Simulation summary

AlPS4 (space group P222); HSE06; calculated minimum direct band gap: 3.90 eV
aluminum oxyhydroxide (space group Pmn21); a switching path (energies and Berry phases in r2SCAN+D4); intrinsic ferroelectric switching field Esw: 21.4 MV/cm
Na2Hg3PbBi4 (space group P4/mmm); r2SCAN+rVV10; smallest principal plasma frequency: 2.27 eV; maximum plasma frequency over all directions: 6.97 eV; √⟨v_F²⟩: 9.99 10⁵ m/s; electron mean free path–resistivity product λρ_0: 15.7 10⁻¹⁶ Ω m²; minimum ρλ over the transport axes: 11.4 10⁻¹⁶ Ω m²; resistivity scaling figure of merit ρ0 × λ (worst axis): 67.3 10⁻¹⁶ Ω m²
Li2TiCl6 (space group P-31m); r2SCAN; ε∞ (r2SCAN): 4.19